Crystal; Space group; System; Functional; Remark; Result
MnPt7Si2; I4/mmm; -; r2SCAN+rVV10; not the ground state; magnetization M 0.4 μB/atom
Ru2CoCuAl4; P4mm; -; PBEsol; -; "transverse wave speed cT in a polycrystalline solid 3.737 km/s; Debye temperature from elastic constants 531.0 K"
zeta phase FeZn13; -; Ga at the Zn position (site 1 of 5), 7.69% Ga; r2SCAN+rVV10; -; density of states N(E) averaged over approximately EF ± 0.4 eV 0.251 states/eV per atom
CsLaTe2(11-20) surface; R-3m; 4.7 Å film; HSE06; -; surface energy γ 0.3 J/m2
Ba6In2O; P21/c; neutral N interstitial, 36-atom cell, from the pure elements; r2SCAN; -; E_form -2.1 eV
Rb2KAt3; P-3m1; neutral missing Rb atom, 24-atom cell; r2SCAN+D3(BJ); -; "total magnetic moment per cell 0.978 μB; maximum atom-resolved spin moment 0.129 μB"
tribarium silicate; I4/mcm; -; DD-RSH-CAM; -; "calculated largest gap near EF 6.537 eV; calculated E_LUMO − E_HOMO 6.537 eV"
Y3Si2; P4/mbm; neutral missing Y atom (6-fold site), 30-atom cell; PBEsol; -; density of states N(E) averaged over approximately EF ± 0.4 eV 0.778 states/eV per atom
ordered Cs0.75Rb0.25Br; I4/mmm; K at the Rb position, 1 in 5; r2SCAN; -; substitutional energy 0.1 eV
Sr2Zn2GeSn; P-6m2; -; r2SCAN; -; "cell length a 4.478 Å; lattice constant c 9.125 Å; theoretical density 5.211 g/cm³; average nearest-neighbor distance 2.856 Å; minimum atomic pair distance r_min 2.586 Å"
δ′-niobium(III) nitride; -; Cu at the Nb position, 1 in 18; HSE06; -; substitutional energy 3.8 eV
Sr2YSbO6; R-3; -; HLE16; -; calculated electronic band gap 4.1 eV
K2ScRuO6; Fm-3m; Sr at the K position, 1 in 8; r2SCAN; -; "cell length a 7.951 Å; average of the 12 shortest interatomic distances from the doping site 2.764 Å; relative change in mean atomic volume -0.032 %"
TiW2Mn; -; (110)-oriented film, about 9 Å thick; PBEsol; -; "density of states N(E) averaged over approximately EF ± 0.2 eV 0.938 states/eV per atom; electron spin polarization in an energy window around EF -11.35 %; maximum atom-resolved spin moment 2.014 μB"
rhombohedral barium bismuth oxide; R-3; As at the O position, 1 in 18; HSE06; -; "calculated largest gap near EF 0.728 eV; calculated E_LUMO − E_HOMO 0.000 eV"
HfW3N2; P4mm; C at the N position (next to 4 Hf and 2 W), 1 in 8; AM05; -; density of states N(E) averaged over approximately EF ± 0.4 eV 0.352 states/eV per atom
BaP10; Cmc21; -; HSE06; -; "calculated largest gap near EF 1.965 eV; calculated E_LUMO − E_HOMO 1.965 eV"
Ag5F4Br; I4/m; -; PBEsol; -; atomic volume 16 Å³/atom
Mg3Y3RhCuZn; P3; La substituting for Y, 1 in 9; r2SCAN; -; substitutional energy 0.2 eV
KCuS; Pnma; (001) surface, 15.5 Å film; r2SCAN; -; electron affinity 2.2 eV
Sb2SSe2; R3m; isolated sheet, 1 layer; HSE06+D3; -; "average nearest-neighbor distance 2.764 Å; separation of the outermost nuclei along the surface normal 6.721 Å; cell length a 3.954 Å"
CsRbPdSe2; Imm2; (100) surface, 15.3 Å film; vdW-DF-cx; -; ionization potential 2.7 eV
LaPd8In2(010) surface; P-1; 12.3 Å film; AM05; doubtful: it includes the strain energy of another functional's geometry; surface energy γ 1.5 J/m2
PdAu4Ag4(001) surface; I4/mmm; 8.0 Å film; PET-MAD-S 1.6 (machine-learned potential); -; surface energy γ 1.1 J/m2